## clean Ru(0001), reaction Ru(EtCp)2 → C14H17Ru* + H* (by C-H scission; Ru(EtCp)2 = bis(ethylcyclopentadienyl)ruthenium) at a full inhibitor layer of ethanethiol (bound by EtSH → C2H5S* + ½ H2; 6.3 per nm²), less one molecule per cell,, 1.57 nm² cell
r2SCAN+rVV10 results
remark: an unconfirmed saddle
Bader atomic charge of the Ru atom taking part in the reaction, at the transition state: 0.14 e
Bader atomic charge of the C atom taking part in the reaction, at the transition state: -0.17 e
Bader atomic charge of the H atom taking part in the reaction, at the transition state: -0.06 e